Calculated properties

| crystal | space group | case | functional | remark | result |
|---|---|---|---|---|---|
| HfZrTiSe<sub>6</sub> | - | sheet, +1.2% biaxial strain in its plane | DFT (PBEsol) | - | energy relative to the unstrained structure 2.684 meV atom⁻¹; average in-plane stress σ<sub>2D</sub> (+ tensile, − compressive) 0.963 N/m |
| trigonal InCu<sub>2</sub> | P-3m1 | - | DFT (PBEsol) | - | density of states within about 0.2 eV of the Fermi energy 0.293 states/eV per atom; average v<sub>F</sub> 10.14 10⁵ m/s |
| BaPbZr2O6 | Pmm2 | +0.5% uniaxial strain along [010] | DFT (PBEsol) | - | mean atomic volume 14.6 A^3/atom |
| PbZrO3 | Amm2 | - | HSE06@PBE | - | calculated minimum direct band gap 3.956 eV |
| monoclinic Y<sub>3</sub>Sc<sub>2</sub>InN<sub>6</sub> | P2/m | - | DFT (PBEsol) | - | calculated minimum direct band gap 0.481 eV |
| trigonal WMo<sub>2</sub>N<sub>3</sub> | P-3m1 | -1.6% biaxial strain in the (0001) plane | DFT (PBEsol) | - | a 2.787 Å; cell parameter along the c axis 17.21 Å; density 11.98 g/cc; ⟨d<sub>NN</sub>⟩ 2.151 Å; minimum distance from Mo to its nearest neighbors 2.144 Å; distance from Mo to its farthest first-shell neighbor 2.167 Å |
| rhombohedral ZrTi<sub>4</sub>N<sub>5</sub> | R-3m | - | PET-OMat-S (machine-learned potential) | - | mean atomic volume 10.1 A^3/atom |
| rhombohedral Y<sub>2</sub>GaAlO<sub>6</sub> | R3 | - | DFT (PBEsol) | - | mean atomic volume 11.5 A^3/atom |
| tetragonal Fe<sub>6</sub>AlAsN<sub>2</sub> | I-42m | - | DFT (PBEsol) | - | E<sub>form</sub> -0.30 eV atom⁻¹ |
| HfSiTe | P4/nmm | - | vdW-DF-cx | - | calculated bandgap 0.00 eV |
| trigonal MnZn<sub>4</sub>S<sub>5</sub> | P3m1 | +4.5% shear strain between [0001] and [1-100] | DFT (PBE) | - | ⟨d<sub>NN</sub>⟩ 2.363 Å; minimum distance from S to its nearest neighbors 2.357 Å; distance from S to its farthest first-shell neighbor 2.411 Å |
| trigonal Al4TeSeS2 | P3m1, #156 | - | MACE-MPA-0+D3(BJ) (machine-learned potential) | - | C<sub>44</sub> 9.73 GPa; ν<sub>VRH</sub> 0.286 |
| MnTe2 | Pa-3 | +3% biaxial strain in the (110) plane, other dimensions held | DFT (PBE) | - | ⟨d<sub>NN</sub>⟩ 2.775 Å; minimum distance from Te to its nearest neighbors 2.755 Å; distance from Te to its farthest first-shell neighbor 2.818 Å |
| tetragonal tantalum dioxybromide | P4/mmm | - | GW (G0W0 from PBE) | - | calculated minimum direct band gap 3.360 eV |
| monoclinic Sr<sub>2</sub>TeO<sub>5</sub> | C2/c | - | LAK | - | calculated bandgap 3.39 eV |
| CuNbO3 | R-3c | -1% biaxial strain in the (0001) plane | DFT (PBE) | doubtful | mean in-plane stress (negative in compression) -3.468 GPa |
| hcp magnesium | - | +1.5% biaxial strain in the (10-10) plane | DFT (PBEsol) | - | lowest optical phonon frequency at Γ (imaginary shown as negative) 121.9 cm^-1 |
| orthorhombic AlHf<sub>2</sub>NbO<sub>8</sub> | Cmm2 | - | DFT (PBE) | doubtful: it includes the strain energy of another functional's geometry | E<sub>form</sub> -3.16 eV atom⁻¹ |
| Sr2ZnTeO6 | C2/m | +0.75% biaxial strain in the (001) plane | DFT (PBEsol) | doubtful | harmonic average of the effective mass of holes over crystal directions 1.786 m0 |
| S2 Se2 V1 W1 | P3m1 | in the unit cell of WMoS$_2$Se$_2$ | rev-vdW-DF2 | - | density of states within about 0.2 eV of the Fermi energy 0.322 states/eV per atom; spin polarisation near the Fermi level -30.29 %; largest local spin magnetic moment μ<sub>spin</sub> 0.715 Bohr magnetons |
| trigonal Mg<sub>2</sub>ZnO<sub>3</sub> | P-3m1 | +1% uniaxial strain along [0001] | DFT-LDA | - | calculated minimum direct band gap 2.914 eV |
| monoclinic Al<sub>3</sub>B<sub>5</sub>N<sub>8</sub> | Cm | +2% uniaxial strain along [100] | optB88-vdW | doubtful | harmonic average of the effective mass of holes over crystal directions 0.801 m0 |
| CdZnP2S6 | C2 | +1% biaxial strain in the (001) plane | PET-OMat-S+D3(BJ) (machine-learned potential) | - | energy relative to the unstrained structure 1.690 meV atom⁻¹; mean in-plane stress (negative in compression) 1.283 GPa |
| trigonal Mo<sub>2</sub>Ni | P-3m1 | - | DFT (PBEsol) | - | density of states within about 0.2 eV of the Fermi energy 1.100 states/eV per atom; average v<sub>F</sub> 3.665 10⁵ m/s; orientationally averaged unscreened plasma frequency 6.668 eV; Drude ħω_p (ab-plane component) 7.630 eV; bare c-axis plasma frequency ω<sub>p</sub>,c 4.115 eV; product of resistivity and electron mean free path, averaged over directions 6.016 10⁻¹⁶ Ω m² |